Calculated properties

* TiCr$_{2}$ in Fd-3m, cubic: r²SCAN net moment 0.00 μB/atom
* LaWB4 in Pbam: r2SCAN+rVV10 density 8.79 g/cm³, energy above competing phases 32 meV/atom, cohesive energy 6.81 eV/atom
* In2Se7 in P212121: r2SCAN+rVV10 volume 29.8 Å³/atom
* Al2SiO5 in Pnnm, interstitial Cl: the study of a defect (r2SCAN, against HSE06's band edges) mid-gap cost of interstitial Cl from its element 0.27 eV
* PtBr$_{2}$F$_{2}$ in C2/c, monoclinic: HSE theoretical least direct gap 2.81 eV, theoretical band gap with spin-orbit coupling 2.71 eV
* Ta$_{2}$SiTe$_{4}$ in P2$_{1}$/c, monoclinic: HSE theoretical band gap 0.29 eV
* Ni2GaSi3 in P-4m2: r²SCAN energy of formation -0.38 eV/atom
* Co$_{4}$SiP$_{3}$ in Pm, monoclinic: r²SCAN bulk modulus 209 GPa
* CuGeO$_{3}$ in C2/m, monoclinic, (001) facet: r2SCAN+U+rVV10 surface energy 0.26 J/m2
* CsK7Si8 in Pa-3: HSE theoretical band gap 2.24 eV
* Nb3ReOs in R-3m, (10-11) surface: r²SCAN work function 3.63 eV
* GdO$_{2}$ in C2/m, monoclinic: r2SCAN+rVV10 mean surface energy of the equilibrium shape 1.15 J/m², share of the equilibrium shape on its main form of face 55 %, flatness of the equilibrium shape 1.01, elongation of the equilibrium shape 1.11, sphericity of the equilibrium shape 0.86, formation energy of a 5 nm particle -3.058 eV per atom
* CsAgBr$_{2}$ in Cmcm, orthorhombic, neutral Br vacancy (VBr): r2SCAN+rVV10 change of the net moment by a vacancy 1 μB
* Ni$_{3}$InSnS$_{2}$ in C2/m, monoclinic: r²SCAN density 6.67 g/cm³, energy above competing phases 75 meV/atom, cohesive energy 4.02 eV/atom, states at Fermi level 0.50 per eV per atom
* Zn$_{4}$In$_{3}$GaAs$_{4}$Te$_{4}$ in P1, triclinic: r2SCAN+rVV10 volume 27.4 Å³/atom
* SrGd$_{2}$HfO$_{6}$ in Cmc2$_{1}$, orthorhombic: r²SCAN density 7.41 g/cm³, energy above competing phases 153 meV/atom, cohesive energy 6.86 eV/atom
* Mg$_{7}$OsMo$_{16}$O$_{56}$ in P1, triclinic: HSE energy of formation -2.08 eV/atom
* ZrIn$_{3}$ in I4/mmm, tetragonal: r²SCAN energy of formation -0.34 eV/atom
* CuBa10B5N12 in Pnnm: r2SCAN+rVV10 energy of formation -1.12 eV/atom
* KBaScWO$_{6}$ in P4/nmm, tetragonal: r²SCAN net moment 0.00 μB/atom
* CuMg$_{4}$O$_{5}$ in Pnnm, orthorhombic: r²SCAN net moment 0.00 μB/atom
* Mg$_{2}$Sc$_{2}$Zr$_{6}$C$_{3}$N$_{7}$ in Cmmm, orthorhombic: phonons alone in r2SCAN, at 300 K mean free path of electrons at 300 K in r2SCAN 10.9 nm
* HfTi$_{2}$O$_{6}$ in C2/m, monoclinic: r²SCAN energy of formation -3.44 eV/atom
* Zr$_{2}$Se$_{3}$ in C2/m, monoclinic, (010) facet: r²SCAN work function 4.24 eV